Relaxed structures from a DFT study of these cases:
- C on O's site with added H near the interface of amorphous HfO2 on amorphous InGaZnO4
- C on O's site near the interface of amorphous HfO2 on amorphous InGaZnO4

They can include metastable forms and reference structures, such as a clean host or a free molecule. Learned potentials proposed many of the starting structures, and made any amorphous part.

A periodic cell (CGa20HHf40In20O159Zn20, net moment 1 μB), relaxed in r2SCAN:
261
Lattice="11 0 0 0 11 0 0 0 26.3517" pbc="T T T"
O 7.861 1.083 0.067
O 6.04 8.437 0.098
In 1.706 9.349 0.236
O 4.376 5.736 0.43
O 5.177 0.115 0.459
Ga 0.854 4.375 0.695
O 3.426 8.307 0.657
In 9.539 2.185 0.888
O 10.358 5.627 0.874
Zn 5.219 2.046 0.978
O 0.192 7.99 1.122
O 7.618 9.81 1.538
O 7.185 5.489 1.629
Zn 6.968 7.554 1.588
In 4.83 9.607 1.822
In 1.868 1.079 1.906
In 9.684 9.577 1.868
O 0.726 10.33 1.852
O 0.716 2.868 1.958
O 1.827 5.41 1.958
Zn 7.252 0.634 2.074
O 3.646 2.193 2.185
Ga 8.984 5.549 2.227
In 3.617 6.652 2.175
O 8.766 7.489 2.32
O 6.574 2.463 2.379
Ga 0.639 6.805 2.483
O 9.194 3.701 2.625
O 9.219 0.917 2.672
Zn 6.125 4.279 2.715
Zn 2.93 3.832 2.835
O 5.341 7.782 2.774
O 3.194 10.501 2.82
O 1.978 7.865 3.126
O 4.503 4.932 3.427
O 5.834 10.896 3.412
O 10.445 5.958 3.64
Ga 1.625 9.659 3.576
Zn 4.223 1.001 3.72
Zn 8.12 2.487 3.829
In 0.063 3.854 3.78
O 10.309 9.308 3.933
O 1.205 0.645 4.102
O 1.969 3.999 4.522
O 7.627 5.958 4.496
In 9.084 7.618 4.52
In 10.174 0.386 4.606
In 5.752 7.144 4.728
Ga 6.804 10.365 4.855
O 3.644 6.828 4.962
O 7.231 8.627 4.999
O 10.151 2.637 5.183
O 6.845 3.137 5.178
O 8.169 0.596 5.276
O 3.738 1.769 5.428
O 2.117 9.489 5.421
In 3.612 4.787 5.507
Ga 7.229 4.778 5.851
In 2.015 0.637 6.098
Zn 5.449 2.13 6.111
Ga 2.989 8.036 6.13
O 5.592 5.541 6.302
O 5.951 0.083 6.367
O 9.853 7.565 6.484
O 10.948 10.737 6.525
O 4.738 8.424 6.802
Zn 0.346 8.829 6.769
Ga 10.579 3.071 6.924
Ga 7.737 0.919 7.103
O 10.945 4.807 7.376
O 8.274 4.903 7.366
O 1.764 7.537 7.395
O 3.055 4.584 7.49
Ga 4.848 10.111 7.503
O 0.94 1.935 7.595
Ga 9.632 6.159 7.598
Zn 5.594 6.888 7.734
O 3.127 10.756 7.747
O 9.164 2.14 7.779
O 6.505 2.185 7.881
Zn 1.545 5.72 8.001
O 8.433 10.556 8.135
In 10.37 0.381 8.481
O 7.266 7.175 8.666
In 7.875 3.516 8.913
O 0.605 9.592 8.937
O 5.673 10.494 9.088
Zn 5.303 1.458 9.223
Zn 1.89 2.24 9.174
Ga 3.86 4.557 9.164
O 4.617 6.25 9.298
O 10.3 6.674 9.319
In 7.573 9.106 9.293
Ga 2.406 9.979 9.297
O 3.8 2.717 9.431
O 3.702 8.832 9.933
O 2.311 5.445 10.042
Ga 10.93 8.319 10.117
O 6.383 4.262 10.2
O 2.27 0.458 10.373
O 9.277 3.844 10.442
O 10.006 0.908 10.479
In 6.412 6.407 10.574
Ga 3.186 7.121 10.568
Ga 9.704 5.616 10.741
O 9.292 8.976 10.664
O 1.326 2.761 10.958
O 6.498 8.542 11.035
O 1.447 7.889 11.092
Ga 5.027 9.727 11.07
O 5.467 1.66 11.254
In 8.2 0.409 11.357
Zn 0.632 0.559 11.552
In 3.356 1.944 11.559
Ga 1.694 4.44 11.63
O 8.272 6.308 11.643
C 5.978 0.379 11.658
Zn 6.634 3.256 11.875
O 0.039 5.232 11.928
O 4.567 6.715 11.881
O 3.521 4.016 11.992
In 9.875 3.127 12.39
In 8.667 8.346 12.623
O 0.422 9.944 12.602
O 4.166 9.323 12.715
H 5.99 0.353 12.767
O 7.976 2.127 12.777
Ga 4.415 5.245 12.945
Ga 1.145 8.306 12.989
O 10.893 1.541 13.22
O 6.138 4.54 13.231
O 8.397 10.421 13.198
O 2.874 1.063 13.35
O 10.477 7.468 13.406
Zn 5.486 8.15 13.417
O 2.075 6.666 13.472
O 1.308 3.909 13.568
Zn 7.798 5.713 13.687
O 7.202 7.546 13.797
O 9.454 4.536 13.96
Zn 10.334 10.696 13.975
Hf 0.267 5.673 14.131
Zn 3.354 10.277 14.152
Hf 1.535 2.112 14.449
Hf 7.577 0.906 14.676
O 4.232 5.476 14.769
O 1.895 8.837 14.777
O 5.778 2.248 15.086
Hf 3.012 7.114 15.314
O 4.739 8.183 15.279
Hf 5.692 4.219 15.414
O 0.801 0.322 15.546
O 9.104 10.89 15.538
O 7.379 5.173 15.649
O 8.578 2.353 15.693
O 6.219 10.816 15.716
O 2.997 2.638 15.83
O 0.244 2.829 15.908
O 1.663 5.615 15.855
O 10.215 6.01 15.891
O 3.514 10.689 16.044
Hf 9.202 4.277 16.191
Hf 4.59 1.276 16.507
Hf 10.163 1.204 16.635
Hf 5.828 9.047 16.746
Hf 1.313 9.704 16.727
O 7.516 8.084 16.913
O 10.807 8.255 17.125
O 2.405 7.835 17.161
Hf 1.81 3.377 17.436
O 5.424 4.298 17.359
Hf 0.591 6.399 17.447
O 10.886 4.328 17.651
O 5.081 7.399 17.886
O 10.53 10.599 17.867
O 5.876 1.471 18.04
O 8.312 4.633 17.958
Hf 9.043 8.779 18.124
Hf 6.738 6.115 18.162
O 9.348 1.996 18.311
O 3.493 2.302 18.26
O 2.306 10.263 18.32
O 1.049 1.932 18.529
O 5.139 9.907 18.53
O 2.115 5.158 18.554
O 7.983 10.423 18.588
Hf 3.557 8.503 19.008
Hf 5.225 3.224 19.157
O 8.119 7.205 19.182
Hf 9.82 3.81 19.309
O 10.591 6.127 19.316
Hf 2.565 0.852 19.649
Hf 9.655 0.439 19.651
O 5.845 5.314 19.716
O 1.669 7.787 19.692
Hf 6.313 0.249 19.75
O 9.977 8.902 19.982
O 6.854 2.525 20.16
O 4.566 1.284 20.362
Hf 1.389 5.775 20.372
O 8.635 4.814 20.547
O 0.513 0.184 20.594
O 2.995 9.941 20.603
O 0.444 4.029 20.698
O 4.267 7.606 20.655
O 9.694 2.224 20.765
O 4.164 3.845 20.785
O 8.101 0.197 20.942
Hf 9.261 6.739 20.9
Hf 0.797 9.135 21.029
O 2.27 2.006 21.348
O 5.978 9.935 21.445
Hf 4.672 5.734 21.592
Hf 7.53 3.565 21.731
O 0.165 7.034 21.749
Hf 0.386 2.244 21.864
O 7.889 7.852 21.851
O 2.549 5.947 21.986
Hf 4.175 9.243 22.247
Hf 4.118 2.347 22.31
O 6.511 5.222 22.29
Hf 7.89 9.8 22.4
O 2.073 8.706 22.598
O 10.058 9.572 22.568
O 4.022 0.243 22.829
O 6.152 2.438 22.868
O 8.96 5.68 22.864
O 5.081 7.411 23.085
O 8.705 2.915 23.246
O 4.146 4.302 23.207
O 0.607 0.828 23.447
Hf 1.526 6.98 23.447
O 0.406 3.415 23.502
Hf 7.246 6.75 23.548
O 8.506 0.141 24.02
O 7.249 8.784 24.118
O 3.246 2.134 24.281
Hf 9.694 4.435 24.324
Hf 10.39 10.437 24.37
O 3.951 9.288 24.497
O 6.11 0.325 24.559
Hf 7.3 2.013 24.57
O 0.091 6.039 24.6
O 2.947 6.36 24.698
Hf 4.111 0.261 24.858
O 5.876 5.864 24.866
O 0.6 8.65 24.882
Hf 1.196 2.083 24.996
Hf 4.001 4.372 25.174
O 8.468 6.377 25.263
Hf 4.574 7.446 25.303
O 8.241 3.622 25.595
O 5.562 3.081 25.713
Hf 7.261 10.051 25.789
O 10.782 0.83 25.915
O 10.737 3.368 25.903
Hf 10.143 7.294 25.861
O 9.29 9.275 25.908
O 2.256 3.71 26.007
O 2.369 0.41 26.106
Zn 6.899 4.89 26.181

A periodic cell (CGa20HHf40In20O159Zn20, charge +4, net moment 1 μB), relaxed in r2SCAN:
261
Lattice="11 0 0 0 11 0 0 0 26.3517" pbc="T T T"
O 7.822 0.99 0.13
O 6.032 8.376 0.121
In 1.683 9.298 0.246
O 4.352 5.697 0.418
O 5.172 0.065 0.465
Ga 0.808 4.342 0.717
O 3.411 8.264 0.652
In 9.49 2.178 0.921
O 10.285 5.561 0.85
Zn 5.164 2.021 0.98
O 0.174 7.934 1.136
Zn 6.931 7.445 1.583
O 7.555 9.791 1.588
O 7.141 5.399 1.707
In 4.801 9.551 1.819
In 1.833 1.044 1.911
In 9.679 9.553 1.869
O 0.729 10.28 1.871
O 0.685 2.837 1.981
O 1.8 5.383 1.957
Zn 7.196 0.595 2.055
O 3.616 2.145 2.178
Ga 8.963 5.496 2.246
In 3.614 6.594 2.18
O 6.606 2.391 2.305
O 8.729 7.467 2.268
Ga 0.65 6.787 2.51
O 9.182 0.831 2.663
O 9.183 3.649 2.676
Zn 2.898 3.787 2.814
O 5.334 7.739 2.764
O 3.206 10.451 2.846
Zn 6.202 4.16 2.955
O 1.994 7.837 3.136
O 4.491 4.866 3.411
O 5.868 10.899 3.423
O 10.418 5.94 3.62
Ga 1.64 9.623 3.605
Zn 4.205 0.955 3.705
In 0.058 3.834 3.825
Zn 8.182 2.398 3.901
O 10.28 9.275 3.932
O 1.217 0.597 4.112
O 1.97 3.977 4.515
O 7.674 5.94 4.515
In 9.086 7.596 4.52
In 10.179 0.346 4.615
In 5.785 7.128 4.707
Ga 6.803 10.358 4.904
O 6.745 3.231 4.982
O 3.683 6.827 4.957
O 7.244 8.622 4.993
O 10.159 2.573 5.209
O 8.152 0.638 5.279
O 3.752 1.727 5.392
In 3.649 4.776 5.445
O 2.033 9.414 5.476
Ga 7.267 4.751 5.882
In 2.005 0.664 6.12
Zn 5.434 2.134 6.074
Ga 3.007 7.997 6.159
O 5.637 5.543 6.262
O 6.017 0.025 6.468
O 9.87 7.528 6.478
O 10.918 10.775 6.524
Zn 0.376 8.808 6.688
O 4.754 8.464 6.78
Ga 10.62 2.978 6.971
Ga 7.764 0.961 7.124
O 0.03 4.74 7.183
O 3.234 4.363 7.408
O 8.292 4.795 7.407
O 1.811 7.394 7.409
Ga 9.699 6.021 7.481
Zn 5.663 6.935 7.619
Ga 4.884 10.094 7.592
O 1.008 1.914 7.728
O 6.47 2.239 7.729
O 3.185 10.784 7.679
O 9.178 2.128 7.847
Zn 1.676 5.506 7.871
O 8.426 10.661 8.268
In 10.445 0.41 8.527
O 7.276 7.153 8.627
O 0.63 9.535 8.742
Ga 4.13 4.521 9.033
In 7.748 3.399 9.062
O 4.56 6.365 9.079
Zn 5.359 1.418 9.241
O 10.309 6.537 9.197
In 7.749 9.024 9.206
Ga 2.383 10.032 9.182
O 5.604 10.467 9.299
Zn 2.108 2.198 9.39
O 4 2.746 9.639
O 2.378 5.31 9.827
Ga 0.01 8.162 9.798
O 3.627 8.821 9.79
O 6.054 4.447 9.965
Ga 3.158 7.035 10.212
O 2.272 0.446 10.262
O 6.83 1.894 10.477
O 9.206 3.865 10.467
In 6.329 6.478 10.516
O 9.483 8.916 10.502
O 10.124 0.815 10.564
Ga 9.781 5.572 10.693
O 1 2.86 10.903
O 1.46 7.786 10.864
Ga 4.981 9.432 10.92
O 6.643 8.587 10.965
In 8.22 0.625 11.312
Ga 1.797 4.391 11.445
Zn 0.88 0.571 11.517
O 8.3 6.338 11.51
In 5.366 3.219 11.641
O 4.475 6.985 11.647
O 0.199 5.384 11.85
O 3.559 4.377 12.06
In 10.142 2.992 12.194
In 8.788 8.345 12.378
Ga 1.292 8.219 12.679
O 4.721 9.863 12.661
O 1.221 10.014 12.777
O 8.395 1.945 12.937
O 7.955 10.291 12.882
C 4.617 1.568 12.974
Ga 3.908 5.895 13.018
O 6.142 4.571 13.107
H 5.293 0.75 13.248
O 0.286 1.478 13.19
Zn 7.866 5.454 13.263
O 10.624 7.615 13.317
O 3.453 1.439 13.409
O 1.413 4.036 13.537
O 2.26 6.82 13.47
Zn 6.245 9.085 13.713
O 9.608 4.487 13.839
O 7.552 7.552 13.827
Hf 0.347 5.746 14.023
Zn 0.034 10.671 14.086
Zn 3.534 9.946 14.255
Hf 1.688 2.308 14.39
Hf 7.86 0.859 14.577
O 4.287 5.654 14.821
O 4.777 8.394 15.016
O 5.909 2.243 15.082
Hf 5.742 4.287 15.171
O 2.118 8.904 15.179
O 9.544 10.972 15.227
O 6.764 10.332 15.334
O 7.464 5.228 15.468
Zn 8.413 7.226 15.476
O 1.107 0.393 15.713
O 10.066 6.143 15.728
O 8.699 2.299 15.791
O 0.354 2.911 15.776
O 3.09 2.868 15.803
O 1.588 5.769 15.808
Hf 3.21 7.228 15.77
Hf 9.236 4.216 16.038
O 4.222 10.79 16.034
Hf 4.615 1.607 16.564
Hf 10.366 1.279 16.677
Hf 5.648 9.275 16.691
O 7.329 7.921 16.939
Hf 1.107 9.647 16.869
O 10.482 8.229 17.112
O 5.519 4.241 17.205
Hf 1.822 3.49 17.398
Hf 0.422 6.421 17.413
O 4.552 7.549 17.421
O 2.043 7.799 17.421
O 10.801 4.355 17.523
O 8.307 4.689 17.82
O 10.46 10.621 17.872
O 5.857 1.453 18.057
Hf 6.781 5.996 18.072
O 2.358 10.322 18.214
O 1.015 1.94 18.312
O 9.362 2.011 18.319
O 3.46 2.441 18.279
Hf 8.886 8.764 18.301
O 2.003 5.229 18.531
O 5.146 9.801 18.644
O 7.872 10.443 18.582
Hf 3.401 8.555 19.052
Hf 5.227 3.282 19.177
O 7.999 7.167 19.232
Hf 9.789 3.822 19.279
O 10.491 6.136 19.296
Hf 2.511 0.887 19.645
O 5.716 5.363 19.568
Hf 9.554 0.48 19.671
Hf 6.225 0.215 19.818
O 1.548 7.877 19.849
O 9.877 8.98 20.02
O 6.796 2.553 20.203
O 4.492 1.282 20.344
O 8.503 4.777 20.424
Hf 1.302 5.84 20.38
O 0.44 0.247 20.547
O 0.382 4.038 20.635
O 4.191 7.614 20.624
O 2.902 10.01 20.611
O 9.6 2.272 20.801
O 4.148 3.856 20.782
Hf 9.174 6.636 20.946
O 8.028 0.186 20.97
Hf 0.678 9.209 21.148
O 2.209 2.043 21.325
O 5.926 9.911 21.496
Hf 4.589 5.747 21.595
Hf 7.55 3.555 21.787
O 0.052 6.991 21.788
Hf 0.323 2.269 21.886
O 7.889 7.818 21.894
O 2.472 5.944 21.984
O 6.441 5.218 22.211
Hf 4.073 2.357 22.313
Hf 4.102 9.239 22.269
Hf 7.843 9.772 22.437
O 2.009 8.701 22.63
O 10.03 9.58 22.589
O 3.961 0.24 22.834
O 8.853 5.494 22.8
O 6.115 2.45 22.892
O 5.018 7.373 23.077
O 4.08 4.301 23.195
O 8.66 2.855 23.344
O 0.54 0.819 23.444
O 0.362 3.418 23.514
Hf 7.176 6.686 23.547
Hf 1.456 6.956 23.471
O 8.448 0.075 24.072
O 7.178 8.729 24.127
O 3.206 2.135 24.283
Hf 9.618 4.409 24.41
Hf 10.346 10.424 24.427
O 3.933 9.267 24.494
O 6.063 0.299 24.558
Hf 7.218 2 24.607
O 0.023 6.015 24.605
O 2.897 6.337 24.705
Hf 4.062 0.245 24.861
O 5.838 5.809 24.867
O 0.534 8.622 24.908
Hf 1.151 2.062 25
Hf 3.929 4.341 25.165
O 8.445 6.296 25.203
Hf 4.534 7.406 25.303
O 5.509 3.044 25.713
O 8.179 3.56 25.703
Hf 7.194 10.003 25.775
O 10.743 0.797 25.942
O 10.696 3.32 25.915
Hf 10.085 7.254 25.892
O 2.202 3.682 26.018
O 9.226 9.236 25.963
O 2.333 0.377 26.106
Zn 6.761 4.8 26.264

A periodic cell (CGa20HHf40In20O159Zn20, charge +2, net moment 1 μB), relaxed in r2SCAN:
261
Lattice="11 0 0 0 11 0 0 0 26.3517" pbc="T T T"
O 7.839 1.042 0.062
O 6.016 8.374 0.094
In 1.683 9.3 0.256
O 4.347 5.689 0.416
O 5.157 0.059 0.457
Ga 0.791 4.331 0.713
O 3.41 8.263 0.653
O 10.277 5.551 0.841
In 9.493 2.143 0.93
Zn 5.197 1.999 1.001
O 0.181 7.926 1.129
O 7.575 9.769 1.536
Zn 6.958 7.501 1.583
O 7.144 5.425 1.699
In 4.818 9.562 1.837
In 1.833 1.036 1.921
O 1.801 5.379 1.937
In 9.655 9.553 1.883
O 0.705 10.28 1.854
O 0.684 2.833 1.976
Zn 7.226 0.569 2.113
O 3.616 2.142 2.178
In 3.61 6.603 2.179
Ga 8.957 5.496 2.254
O 8.76 7.456 2.298
O 6.584 2.394 2.355
Ga 0.645 6.774 2.504
O 9.226 0.822 2.655
O 9.177 3.641 2.679
Zn 2.898 3.784 2.813
O 5.338 7.735 2.757
O 3.174 10.44 2.822
Zn 6.173 4.183 2.899
O 1.983 7.83 3.135
O 4.479 4.887 3.405
O 5.811 10.841 3.461
O 10.436 5.917 3.625
Ga 1.604 9.617 3.602
Zn 4.192 0.938 3.712
In 0.055 3.823 3.828
Zn 8.104 2.415 3.865
O 10.32 9.285 3.945
O 1.217 0.609 4.099
O 1.974 3.995 4.511
O 7.688 5.942 4.519
In 9.105 7.597 4.516
In 10.176 0.376 4.611
In 5.798 7.142 4.699
Ga 6.792 10.357 4.917
O 6.734 3.243 5.032
O 3.687 6.848 4.958
O 7.265 8.626 4.995
O 8.134 0.672 5.238
O 10.191 2.578 5.235
O 3.74 1.729 5.395
In 3.655 4.799 5.439
O 2.031 9.422 5.471
Ga 7.265 4.77 5.893
In 1.998 0.677 6.117
Zn 5.422 2.139 6.083
Ga 3.014 8.017 6.164
O 5.646 5.59 6.274
O 6.02 0.049 6.475
O 9.908 7.529 6.462
O 10.947 10.814 6.518
Zn 0.374 8.842 6.683
O 4.757 8.498 6.768
Ga 10.639 2.996 6.989
Ga 7.78 0.989 7.097
O 0.035 4.761 7.196
O 3.24 4.384 7.401
O 8.276 4.851 7.433
O 1.827 7.425 7.43
Ga 9.706 6.047 7.492
Zn 5.71 6.999 7.621
Ga 4.889 10.117 7.597
O 6.476 2.248 7.736
O 3.185 10.803 7.681
O 1.014 1.93 7.756
O 9.178 2.163 7.854
Zn 1.684 5.531 7.87
O 8.494 10.611 8.099
In 10.432 0.439 8.537
O 7.28 7.294 8.662
O 0.624 9.566 8.755
Ga 4.145 4.553 9.022
In 7.739 3.425 9.066
O 4.559 6.407 9.051
Zn 5.373 1.444 9.248
O 10.326 6.549 9.204
Ga 2.384 10.053 9.179
In 7.726 9.175 9.315
O 5.601 10.487 9.314
Zn 2.12 2.207 9.407
O 4.003 2.775 9.634
O 2.392 5.326 9.825
Ga 0.012 8.177 9.803
O 3.627 8.846 9.799
O 6.046 4.499 9.956
Ga 3.165 7.053 10.199
O 2.284 0.453 10.284
O 9.22 3.894 10.449
O 6.812 1.97 10.498
In 6.341 6.524 10.495
O 10.104 0.876 10.602
O 9.518 8.927 10.564
Ga 9.809 5.589 10.71
O 1.002 2.893 10.892
O 1.471 7.801 10.863
Ga 4.962 9.454 10.948
O 6.611 8.588 11.054
In 8.123 0.517 11.286
Ga 1.798 4.414 11.445
Zn 0.864 0.484 11.512
O 8.315 6.344 11.511
In 5.365 3.233 11.632
O 4.459 6.986 11.645
O 0.236 5.444 11.858
In 10.111 2.839 12.062
O 3.56 4.382 12.069
In 8.796 8.331 12.417
Ga 1.286 8.191 12.68
O 4.696 9.87 12.693
O 1.235 9.987 12.797
O 8.388 1.866 12.91
C 4.612 1.586 12.978
Ga 3.896 5.906 13.017
O 7.939 10.239 12.985
O 6.173 4.536 13.127
H 5.288 0.761 13.237
O 0.311 1.453 13.181
Zn 7.887 5.427 13.239
O 3.449 1.445 13.416
O 10.63 7.61 13.364
O 1.434 4.043 13.536
O 2.265 6.822 13.5
Zn 6.246 9.066 13.71
O 9.605 4.468 13.837
O 7.541 7.501 13.838
Hf 0.328 5.717 14.022
Zn 0.046 10.659 14.098
Zn 3.518 9.944 14.265
Hf 1.688 2.317 14.371
Hf 7.866 0.815 14.573
O 4.29 5.645 14.818
O 4.775 8.38 15.02
O 5.903 2.228 15.086
Hf 5.74 4.272 15.165
O 2.115 8.898 15.196
O 9.556 10.949 15.24
O 6.759 10.329 15.388
O 7.452 5.21 15.515
Zn 8.398 7.194 15.483
O 1.108 0.378 15.726
O 10.058 6.122 15.742
O 8.707 2.277 15.78
O 0.354 2.901 15.77
O 3.087 2.856 15.805
O 1.583 5.742 15.818
Hf 3.196 7.215 15.767
Hf 9.236 4.192 16.028
O 4.208 10.777 16.045
Hf 4.613 1.594 16.563
Hf 10.37 1.266 16.676
Hf 5.636 9.258 16.697
O 7.312 7.89 16.948
Hf 1.097 9.631 16.876
O 10.469 8.211 17.115
O 5.508 4.214 17.209
Hf 1.819 3.478 17.394
Hf 0.412 6.401 17.414
O 4.524 7.539 17.423
O 2.025 7.779 17.422
O 10.798 4.331 17.525
O 8.315 4.646 17.833
O 10.457 10.606 17.871
O 5.852 1.437 18.06
Hf 6.796 5.953 18.059
O 2.349 10.304 18.219
O 1.008 1.929 18.311
O 9.354 1.983 18.317
O 3.453 2.424 18.28
Hf 8.872 8.739 18.302
O 2 5.21 18.534
O 7.862 10.418 18.58
O 5.139 9.787 18.651
Hf 3.396 8.538 19.053
Hf 5.223 3.265 19.18
O 8.002 7.136 19.23
Hf 9.789 3.791 19.28
O 10.489 6.123 19.296
Hf 2.511 0.873 19.648
O 5.725 5.341 19.559
Hf 9.558 0.452 19.668
Hf 6.224 0.203 19.818
O 1.545 7.864 19.851
O 9.873 8.98 20.009
O 6.801 2.544 20.198
O 4.493 1.275 20.344
O 8.51 4.75 20.429
Hf 1.298 5.828 20.384
O 0.45 0.225 20.538
O 0.379 4.029 20.639
O 4.189 7.592 20.616
O 2.911 10.001 20.61
O 9.616 2.241 20.791
O 4.146 3.849 20.785
O 8.026 0.174 20.962
Hf 9.171 6.61 20.952
Hf 0.673 9.197 21.149
O 2.208 2.034 21.319
O 5.925 9.901 21.491
Hf 4.583 5.74 21.602
Hf 7.534 3.548 21.796
O 0.048 6.975 21.785
Hf 0.325 2.257 21.892
O 7.894 7.809 21.887
O 2.468 5.935 21.986
O 6.439 5.22 22.208
Hf 4.076 2.35 22.321
Hf 4.099 9.24 22.276
Hf 7.843 9.764 22.438
O 2.012 8.691 22.621
O 10.045 9.558 22.573
O 3.965 0.236 22.833
O 8.845 5.486 22.797
O 6.104 2.449 22.877
O 5.01 7.375 23.07
O 4.076 4.298 23.2
O 8.667 2.842 23.331
O 0.549 0.808 23.432
O 0.363 3.409 23.514
Hf 1.457 6.952 23.481
Hf 7.172 6.696 23.553
O 8.462 0.059 24.036
O 7.17 8.733 24.116
O 3.205 2.127 24.28
Hf 9.61 4.408 24.408
Hf 10.345 10.407 24.419
O 3.923 9.267 24.488
O 6.069 0.303 24.555
Hf 7.23 2.004 24.626
O 0.022 6.004 24.599
O 2.891 6.333 24.704
Hf 4.072 0.243 24.872
O 5.83 5.814 24.858
O 0.555 8.604 24.898
Hf 1.149 2.045 25
Hf 3.924 4.336 25.174
O 8.448 6.327 25.186
Hf 4.534 7.413 25.312
O 5.494 3.04 25.722
O 8.147 3.621 25.655
Hf 7.21 10.015 25.796
O 10.755 0.772 25.922
O 10.672 3.294 25.914
Hf 10.094 7.256 25.888
O 9.242 9.225 25.918
O 2.183 3.681 26.002
O 2.335 0.378 26.103
Zn 6.743 4.83 26.272
